DFT results

Within PET-MAD-S 1.6 (machine-learned potential), Ag3Au3H4F2 (Cm) (remark: without LO-TO splitting) is found to have a highest-frequency Γ mode without LO–TO splitting of 1911 cm⁻¹.

AgCuCdSnSeS3 (P1) (-3% biaxial strain in the (010) plane) was studied in r2SCAN (remark: without LO-TO splitting), where its highest-frequency Γ mode without LO–TO splitting equals 327 cm⁻¹.